Cu₂Al₂TeS₃ (C2, monoclinic) / a search for surface states (r2SCAN) (remark: may differ on a face or cut of like energy) / calculated in-gap extent of unoccupied surface states below the bulk CBM: 0.00 eV / calculated extension of filled surface states into the gap from the valence band edge: 0.00 eV / calculated energy range of the band gap covered by surface states: 0.00 eV
ullmannite-type BiIrS / a search for surface states (r2SCAN) (remark: may differ on a face or cut of like energy; a narrow gap among heavy atoms, without spin-orbit coupling) / calculated in-gap extent of unoccupied surface states below the bulk CBM: 0.32 eV / calculated extension of filled surface states into the gap from the valence band edge: 0.27 eV / calculated energy range of the band gap covered by surface states: 0.59 eV
MgHfN₂ (I4₁/amd, tetragonal) / a search for surface states (r2SCAN) (remark: may differ on a face or cut of like energy) / calculated in-gap extent of unoccupied surface states below the bulk CBM: 0.00 eV / calculated extension of filled surface states into the gap from the valence band edge: 0.20 eV / calculated energy range of the band gap covered by surface states: 0.20 eV
BaLaCuSe₃ (Pnma, orthorhombic) / a search for surface states (r2SCAN) (remark: may differ on a face or cut of like energy) / calculated in-gap extent of unoccupied surface states below the bulk CBM: 0.00 eV / calculated extension of filled surface states into the gap from the valence band edge: 0.60 eV / calculated energy range of the band gap covered by surface states: 0.60 eV
Mg3Hg2Te5 (I-4m2) / a search for surface states (r2SCAN+rVV10) / calculated in-gap extent of unoccupied surface states below the bulk CBM: 0.00 eV / calculated extension of filled surface states into the gap from the valence band edge: 0.00 eV / calculated energy range of the band gap covered by surface states: 0.00 eV
Tl₂Cu₂Hf₃Se₈ (C2/m, monoclinic) / a search for surface states (r2SCAN) (remark: a narrow gap among heavy atoms, without spin-orbit coupling) / calculated in-gap extent of unoccupied surface states below the bulk CBM: 0.00 eV / calculated extension of filled surface states into the gap from the valence band edge: 0.00 eV / calculated energy range of the band gap covered by surface states: 0.00 eV
gudmundite (FeSbS) / a search for surface states (r2SCAN) (remark: may differ on a face or cut of like energy) / calculated in-gap extent of unoccupied surface states below the bulk CBM: 0.35 eV / calculated extension of filled surface states into the gap from the valence band edge: 0.29 eV / calculated energy range of the band gap covered by surface states: 0.64 eV
Ag₃SnAs₇ (P2₁/m, monoclinic) / a search for surface states (r2SCAN) / calculated in-gap extent of unoccupied surface states below the bulk CBM: 0.00 eV / calculated extension of filled surface states into the gap from the valence band edge: 0.00 eV / calculated energy range of the band gap covered by surface states: 0.00 eV
BaSc2Te4 (Pnma) / a search for surface states (r2SCAN+rVV10) / calculated in-gap extent of unoccupied surface states below the bulk CBM: 0.01 eV / calculated extension of filled surface states into the gap from the valence band edge: 0.00 eV / calculated energy range of the band gap covered by surface states: 0.01 eV
ZrOSe (P2₁3, cubic) / a search for surface states (r2SCAN) (remark: may differ on a face or cut of like energy) / calculated in-gap extent of unoccupied surface states below the bulk CBM: 0.03 eV / calculated extension of filled surface states into the gap from the valence band edge: 0.03 eV / calculated energy range of the band gap covered by surface states: 0.06 eV
Ag3AsS4 (Pmn21) / a search for surface states (r2SCAN+rVV10) / calculated in-gap extent of unoccupied surface states below the bulk CBM: 0.00 eV / calculated extension of filled surface states into the gap from the valence band edge: 0.13 eV / calculated energy range of the band gap covered by surface states: 0.13 eV
wurtz-stannite Cu₂CdSiSe₄ / a search for surface states (r2SCAN+rVV10) / calculated in-gap extent of unoccupied surface states below the bulk CBM: 0.00 eV / calculated extension of filled surface states into the gap from the valence band edge: 0.00 eV / calculated energy range of the band gap covered by surface states: 0.00 eV
Bi₂Al₄O₉ (Pbam, orthorhombic) / a search for surface states (r2SCAN) (remark: may differ on a face or cut of like energy) / calculated in-gap extent of unoccupied surface states below the bulk CBM: 0.00 eV / calculated extension of filled surface states into the gap from the valence band edge: 0.00 eV / calculated energy range of the band gap covered by surface states: 0.00 eV
aluminum antimonide / a search for surface states (r2SCAN+rVV10) / calculated in-gap extent of unoccupied surface states below the bulk CBM: 0.54 eV / calculated extension of filled surface states into the gap from the valence band edge: 0.00 eV / calculated energy range of the band gap covered by surface states: 0.54 eV
Zn₃Mo₂O₉ (P2₁/m, monoclinic) / a search for surface states (r2SCAN) (remark: may differ on a face or cut of like energy) / calculated in-gap extent of unoccupied surface states below the bulk CBM: 0.05 eV / calculated extension of filled surface states into the gap from the valence band edge: 0.16 eV / calculated energy range of the band gap covered by surface states: 0.21 eV
Mg₂VN₃ (Cmc2₁, orthorhombic) / a search for surface states (r2SCAN) / calculated in-gap extent of unoccupied surface states below the bulk CBM: 0.00 eV / calculated extension of filled surface states into the gap from the valence band edge: 0.03 eV / calculated energy range of the band gap covered by surface states: 0.03 eV
Ac₃UO₇ (Cmcm, orthorhombic) / a search for surface states (r2SCAN) / calculated in-gap extent of unoccupied surface states below the bulk CBM: 0.54 eV / calculated extension of filled surface states into the gap from the valence band edge: 0.34 eV / calculated energy range of the band gap covered by surface states: 0.88 eV
Sr₄Ga₆O₁₃ (Iba2, orthorhombic) / a search for surface states (r2SCAN) / calculated in-gap extent of unoccupied surface states below the bulk CBM: 0.00 eV / calculated extension of filled surface states into the gap from the valence band edge: 0.13 eV / calculated energy range of the band gap covered by surface states: 0.13 eV
In₃AlP₄ (P4̄3m, cubic) / a search for surface states (r2SCAN+rVV10) / calculated in-gap extent of unoccupied surface states below the bulk CBM: 0.21 eV / calculated extension of filled surface states into the gap from the valence band edge: 0.01 eV / calculated energy range of the band gap covered by surface states: 0.22 eV
BaTe₂O₆ (Cmcm, orthorhombic) / a search for surface states (r2SCAN) / calculated in-gap extent of unoccupied surface states below the bulk CBM: 0.00 eV / calculated extension of filled surface states into the gap from the valence band edge: 0.00 eV / calculated energy range of the band gap covered by surface states: 0.00 eV
Cu4CdZnSi2S8 (P-42m) / a search for surface states (r2SCAN) / calculated in-gap extent of unoccupied surface states below the bulk CBM: 0.00 eV / calculated extension of filled surface states into the gap from the valence band edge: 0.00 eV / calculated energy range of the band gap covered by surface states: 0.00 eV
Mg₂PN₃ (Cmc2₁, orthorhombic) / a search for surface states (r2SCAN) (remark: may differ on a face or cut of like energy) / calculated in-gap extent of unoccupied surface states below the bulk CBM: 1.59 eV / calculated extension of filled surface states into the gap from the valence band edge: 0.02 eV / calculated energy range of the band gap covered by surface states: 1.61 eV
Ag₂HgSnSeS₃ (Cm, monoclinic) / a search for surface states (r2SCAN) (remark: may differ on a face or cut of like energy; a learned potential puts a cut that couldn't be used 0.07 J/m² lower; a narrow gap among heavy atoms, without spin-orbit coupling) / calculated in-gap extent of unoccupied surface states below the bulk CBM: 0.00 eV / calculated extension of filled surface states into the gap from the valence band edge: 0.00 eV / calculated energy range of the band gap covered by surface states: 0.00 eV
Ag₂HgGeTeS₃ (Cm, monoclinic) / a search for surface states (r2SCAN+rVV10) (remark: may differ on a face or cut of like energy; a narrow gap among heavy atoms, without spin-orbit coupling) / calculated in-gap extent of unoccupied surface states below the bulk CBM: 0.00 eV / calculated extension of filled surface states into the gap from the valence band edge: 0.00 eV / calculated energy range of the band gap covered by surface states: 0.00 eV